Calculated properties

| crystal | space group | case | functional | remark | result |
|---|---|---|---|---|---|
| NiSi | Pnma | carbon-nitrogen complex with each atom occupying its own nickel vacancy in an off-centre position, MnP type structure, 96-site supercell, 3.17 Å apart, on lattice sites 3.34 Å apart, sharing 1 host neighbour, C beside 4 Si and 1 Ni, N beside 3 Si and 1 Ni | PBEsol on rescaled r²SCAN geometries | not checked against measurements; may include binding to the vacancies beside the guests; the interaction reaches far, so further shells and periodic images may matter | binding energy (positive for attraction) -0.210 eV |
| cation-anion co-doped bulk AlN in the graphite-like hexagonal phase (sheets held planar, Zn replacing 4.17% of cations and O replacing 4.17% of anions) | - | zero pressure, one Al46Zn2N46O2 SQS | HSE06 on r²SCAN+rVV10 geometries | this method missed its lab check | calculated band-gap energy (counting any defect levels) 4.6 eV |
| GeSe glass | - | reaction Ge-Se + H2O → Ge-OH + H-Se of one molecule with one Ge-Se bond, at one 2.43 Å bond picked for a low transition state, with the attacked Ge bonded to 2 Se and 2 Ge, and the leaving Se to 2 Ge at an angle of 94° to the bond, at the transition state | r²SCAN+rVV10 | a learned potential made the glass; the highest of 2 saddles | imag. freq. (rest of host fixed) 281 cm^-1; r(Ge_attacked–Se_leaving) 3.94 angstrom; internuclear distance r between the attacked germanium and the oxygen of the attacking molecule 1.87 angstrom; d(O_molecule–H_transferred) 1.51 angstrom; distance of the transferred hydrogen atom from the leaving selenium atom 1.56 angstrom |
| amorphous InGaO_x (In/Ga = 1/5) | - | O atom (bonded to 3 Ga; 2.93 Å from the defect) at interstitial H (charge -1; as H on metal; nearest metals In at 1.7 Å, Ga at 2.3 Å, Ga at 2.7 Å, Ga at 2.9 Å and Ga at 3.0 Å) | r²SCAN | such values missed their lab check; a learned potential made the glass; usually not the lowest form at this charge; includes a lasting rearrangement of the glass | electric quadrupole coupling constant C_Q of the O-17 nucleus 5.92 MHz; asymmetry parameter η of the electric field gradient tensor 0.63 |
| zinc-blende ZnS | F-43m | S on Zn's site, net spin 0 μB at charge 0 and 1 μB at charge -1 | HSE | such energies were too low in their lab check | vertical emission energy for recombination of a conduction band electron with the defect in charge state 0 0.15 eV; vertical excitation energy from the defect level to the CBM, initial charge state -1 2.35 eV; vertical emission energy for radiative capture of a hole by the defect in charge state -1 1.03 eV; E_opt (vertical), hole photoionization to the valence band from charge 0 3.23 eV |
| GaN (P63mc) with Ca on 1.39% of the Ga sites (6.1×10²⁰ cm⁻³) | - | periodic array of neutral dopants, at the undoped r2SCAN lattice, no spin-orbit coupling | LAK on r²SCAN geometries | not checked against measurements; its carriers are neither clearly free nor bound | ΔE_C on doping (host-core aligned) 0.048 eV; retained spectral weight at the conduction band minimum (CBM) 98 %; Ca contribution to the conduction band minimum 0.1 %; exchange splitting of the conduction band minimum (minority minus majority spin) 0.007 eV |
| exchange reaction ScBr3(g) + SiH2Cl2(g) → ScHBr2(g) + SiHBrCl2(g) | - | - | ωB97M-V//ωB97X-D3(BJ) | not checked against measurements | 298 K enthalpy of the transition structure for elementary step 1 of 2 on the singlet PES relative to infinitely separated reactants 44.7 kJ mol⁻¹ |
| amorphous oxide with a metal composition of In:Ga:Zn = 5:1:6 | - | O atom (of a hydroxyl; neighbours Zn at 2.07 Å (which has 4 O), In at 2.22 Å (6 O), In at 2.35 Å (6 O); H at 1.016 Å; 1.02 Å from the defect) at interstitial H (charge -1; as a hydroxyl; nearest metals Zn at 2.2 Å, Zn at 2.4 Å, In at 2.5 Å, Zn at 2.7 Å and In at 2.7 Å) | r²SCAN | not checked against measurements; a learned potential made the glass; it may ionize in a larger cell; metals trap two of the electrons, and in HSE06 such forms are almost never as stable as charge +1; without the cell's charged background, about 0.2 eV higher per unit of positive charge; with the core hole its sign may differ | initial-state contribution to the O 1s binding energy shift from the average over O atoms in the defect-free film 0.69 eV; O 1s binding energy shift in the initial-state approximation, relative to the same atom without the defect 1.07 eV |
| amorphous InZnO_x (In/Zn = 2/1) | - | O atom (bonded to 1 In and 3 Zn at 1.99 to 2.15 Å), undefected host, quenched structure no. 5 | r²SCAN with semicore states | such values missed their lab check; a learned potential made the glass | electric quadrupole coupling constant C_Q of the O-17 nucleus -3.19 MHz |
| N-vacancy defect near the interface between Al2O3 and Al0.25Ga0.75N(0001) | - | distance from interface 1 4.0 Å, within Al0.25Ga0.75N, (0001) Ga-face in contact with Al2O3 | r²SCAN | one site in one model; the same calculation in HSE06 missed its lab check | ε(+3/+1) − E_VBM, Al0.25Ga0.75N 0.04 eV; ε(+1/0) − E_VBM, Al0.25Ga0.75N 2.65 eV |
| bare Cu(111) | - | ordered monolayer of the alcohol C10H5F17O (R-OH → RO* + ½ H2, R = 1H,1H,2H,2H-perfluorodecyl), 2.6 molecules per nm², 1 per cell | BEEF-vdW on rev-vdW-DF2 geometries | this kind of calculation missed its lab check; such changes were mostly too negative | work function shift ΔΦ on coating 0.24 eV |
| normal spinel MgAl2O4 | - | Sr on the Mg site | r²SCAN with HSE06 band edges | a further charge may be stable | most positive stable charge 1 e; lowest stable charge state 0.00 e |